Computed values

- Pt2Se3Te [P-3m1], neutral Se vacancy (site 2 of 3), 36-atom cell, from the pure elements: r2SCAN+rVV10 (remark: doubtful: it includes the strain energy of another functional's geometry) E_f 1.93 eV
- Al2Cu(1 0 0) surface [C2/m], 13.4 Å film: LDA average DOS within approximately ±0.2 eV of the Fermi level 0.340 states/eV per atom
- YAuSn, (10-10) film, about 8 Å thick: r2SCAN average DOS within approximately ±0.2 eV of the Fermi level 0.437 states/eV per atom
- Pb2HfTiO6 [P4mm], neutral O vacancy (next to 1 Ti), 40-atom cell, from the pure elements: SevenNet-l3i5 (machine-learned potential) E_f 4.48 eV
- TeSO6 [R-3], Nb substituting for Te, 1 in 4: PBEsol calculated largest energy gap near the Fermi level 1.547 eV, calculated E_LUMO − E_HOMO 0.000 eV
- ZrTa4C5(1 0 0) surface [C2/m], 4.6 Å film: PBEsol mean nearest-neighbour distance 2.042 Å, geometric slab thickness excluding atomic radii 3.507 Å, shortest interatomic distance 1.987 Å
- Ga4TeSe3 [P2/m], two-dimensional structure, 2 layers: GLLB-SC calculated VBM–CBM gap 2.21 eV
- ZrSeF2 [P4/mmm]: PBEsol calculated largest energy gap near the Fermi level 0.694 eV, calculated E_LUMO − E_HOMO 0.694 eV
- Hf3ZrN4Cl4 [Cm]: PBE+D3(BJ) calculated VBM–CBM gap 2.05 eV
- GaAl2 [Immm], (001) surface, 13.0 Å film: PBE γ_surf 0.90 J/m2
- SrAgSeF(1 0 0) surface [P4/nmm], 10.5 Å film: PBEsol calculated VBM–CBM gap 0.62 eV
- pyrite PdSe2: LDA a 6.100 Å, mass density 7.738 g/cm3, mean nearest-neighbour distance 2.495 Å, shortest interatomic distance 2.470 Å [experiment: PdSe2 (distorted pyrite-type orthorhombic, Pbca): density = 6.77 g/cm³]